{"compound": "GeSn2Te4", "space_group": "P-1", "system": "neutral germanium vacancy defect, 35-atom supercell, elemental reference states", "method": "DFT-PBEsol", "E_form [eV]": 0.4}
{"compound": "AgAl5Ti4", "space_group": "P4/mmm", "system": "neutral titanium vacancy defect (site 2 of 2), 40-atom supercell, elemental reference states", "method": "DFT-HSE06", "remark": "doubtful: it includes the strain energy of another functional's geometry", "E_form [eV]": 1.8}
{"compound": "MoS4Se2Te2W3", "space_group": "P3m1", "system": "neutral molybdenum vacancy defect, 48-atom supercell, elemental reference states", "method": "SCAN+rVV10", "remark": "doubtful: it includes the strain energy of another functional's geometry", "E_form [eV]": 6.4}
{"compound": "AlCuNiPt", "space_group": "Pmmm", "system": "neutral copper vacancy defect, 32-atom supercell, elemental reference states", "method": "PET-OMAD-S (machine-learned potential)", "E_form [eV]": 1.4}
{"compound": "BaCaCu2Si2", "space_group": "P-3m1", "system": "neutral calcium self-interstitial, 24-atom supercell, elemental reference states", "method": "DFT-PBEsol", "E_form [eV]": 2.3}
{"compound": "Nb2Te", "space_group": "P4/nmm", "system": "neutral interstitial hydrogen atom, 24-atom simulation cell, Te-rich chemical potentials", "method": "r2SCAN+D3(BJ)-ATM", "E_form [eV]": -0.3}
{"compound": "InPtRh2", "space_group": "P4/mmm", "system": "neutral platinum-on-rhodium antisite defect, 32-atom supercell, elemental reference states", "method": "PET-OMAD-S (machine-learned potential)", "E_form [eV]": -0.3}
{"compound": "C2Si5Sn3", "space_group": "Cm", "system": "neutral silicon vacancy defect (next to 3 C), 30-atom supercell, elemental reference states", "method": "MS-B86bl", "remark": "doubtful: it includes the strain energy of another functional's geometry", "E_form [eV]": 3.7}
{"compound": "GaNSc2Zr", "space_group": "P4/mmm", "system": "neutral zirconium vacancy defect, 30-atom supercell, elemental reference states", "method": "DFT-PBEsol", "E_form [eV]": 2.0}
{"compound": "CuIn2Nb", "space_group": "P4/mmm", "system": "neutral niobium vacancy defect, 32-atom supercell, elemental reference states", "method": "DFT-PBEsol", "E_form [eV]": 0.4}
{"compound": "Pb2S2SeSn", "space_group": "Pm", "system": "neutral interstitial oxygen atom, 24-atom supercell, elemental reference states", "method": "DFT-HSE06", "remark": "doubtful: it includes the strain energy of another functional's geometry", "E_form [eV]": -0.8}
{"compound": "AuCu2La2", "space_group": "P4/mbm", "system": "neutral copper self-interstitial, 30-atom supercell, elemental reference states", "method": "DFT-HSE06", "remark": "doubtful: it includes the strain energy of another functional's geometry", "E_form [eV]": 0.6}
{"compound": "Ge3SiSn3", "space_group": "Cm", "system": "neutral tin vacancy defect (site 5 of 6), 42-atom supercell, elemental reference states", "method": "DFT-PBEsol", "E_form [eV]": 1.5}
{"compound": "GeMg2O6Si", "space_group": "P1", "system": "neutral magnesium vacancy defect (6-fold site), 30-atom supercell, elemental reference states", "method": "PET-OMat-S (machine-learned potential)", "E_form [eV]": 5.4}
{"compound": "FeO6Pd2", "system": "neutral iron vacancy defect in a sheet, 36-atom supercell, elemental reference states", "method": "r2SCAN+rVV10", "E_form [eV]": 6.3}
{"compound": "SnGe2C", "space_group": "P-6m2", "system": "neutral Ge vacancy (next to 1 C), 32-atom cell, from the pure elements", "method": "DFT-r2SCAN", "E_form [eV]": 2.0}
{"compound": "MoPdSe6Zr", "space_group": "Cm", "system": "neutral interstitial boron atom, 27-atom supercell, elemental reference states", "method": "PET-MAD-S 1.6 (machine-learned potential)", "remark": "doubtful: it includes the strain energy of another functional's geometry", "E_form [eV]": 1.1}
{"compound": "S2SeTeZn4", "space_group": "P3m1", "system": "neutral selenium-on-sulfur antisite defect (site 2 of 4), 48-atom supercell, elemental reference states", "method": "DFT-HSE06", "remark": "doubtful: it includes the strain energy of another functional's geometry", "E_form [eV]": 0.1}
{"compound": "Hg2SSe", "space_group": "I-42d", "system": "neutral Hg interstitial, 32-atom cell, from the pure elements", "method": "AM05", "remark": "doubtful: it includes the strain energy of another functional's geometry", "E_form [eV]": 2.4}
{"compound": "AlCdLa3S7", "space_group": "P6_3", "system": "neutral sulfur self-interstitial, 24-atom supercell, elemental reference states", "method": "PET-OMAD-S (machine-learned potential)", "E_form [eV]": 1.0}
{"compound": "Cd4Mg2SeTe5", "space_group": "Pmm2", "system": "neutral tellurium vacancy defect (site 4 of 5), 24-atom supercell, elemental reference states", "method": "DFT-r2SCAN", "E_form [eV]": 3.1}
{"compound": "NiSi8Ti5Zr2", "space_group": "Pm", "system": "neutral interstitial oxygen atom, 32-atom supercell, elemental reference states", "method": "vdW-DF-cx", "remark": "doubtful: it includes the strain energy of another functional's geometry", "E_form [eV]": -2.5}
{"compound": "OSc3Zn", "space_group": "P6_3/m", "system": "neutral interstitial carbon atom, 30-atom supercell, elemental reference states", "method": "DFT-PBEsol", "E_form [eV]": -0.2}
{"compound": "Si8Ta2Ti3Zr3", "space_group": "Pm", "system": "neutral titanium vacancy defect (site 2 of 3), 32-atom supercell, elemental reference states", "method": "DFT-PBEsol", "E_form [eV]": 2.9}
{"compound": "Bi2GaZr6", "space_group": "P-62m", "system": "neutral bismuth vacancy defect, 27-atom supercell, elemental reference states", "method": "DFT-r2SCAN", "E_form [eV]": 4.1}
{"compound": "Pt3PdTe8", "space_group": "C2/m", "system": "neutral Te vacancy (site 2 of 3), 36-atom cell, from the pure elements", "method": "optB88-vdW", "remark": "doubtful: it includes the strain energy of another functional's geometry", "E_form [eV]": 1.9}
{"compound": "BrH2Lu", "system": "neutral bromine vacancy defect in a sheet, 32-atom supercell, elemental reference states", "method": "DFT-HSE06", "remark": "doubtful: it includes the strain energy of another functional's geometry", "E_form [eV]": 3.6}
{"compound": "In5As2Sb3", "space_group": "C2/m", "system": "neutral In vacancy (site 3 of 3), 30-atom cell, from the pure elements", "method": "DFT-PBEsol", "E_form [eV]": 0.7}
{"compound": "AlC4Zr6", "space_group": "P2_1/m", "system": "neutral carbon vacancy defect (site 1 of 2), 44-atom supercell, elemental reference states", "method": "r2SCAN+SOC", "remark": "doubtful: it includes the strain energy of another functional's geometry", "E_form [eV]": 2.5}
{"compound": "Sc3Rh2Ag", "space_group": "P4/mmm", "system": "neutral Ag vacancy, 24-atom cell, from the pure elements", "method": "DFT-r2SCAN", "remark": "doubtful", "E_form [eV]": 1.2}
{"compound": "Cd2Te5Zn3", "space_group": "Cm", "system": "neutral interstitial hydrogen atom, 30-atom supercell, elemental reference states", "method": "DFT-HSE06", "E_form [eV]": 2.2}
{"compound": "Cd3S7Zn4", "space_group": "Cm", "system": "neutral zinc vacancy defect (site 2 of 4), 28-atom supercell, elemental reference states", "method": "DFT-r2SCAN", "E_form [eV]": 4.6}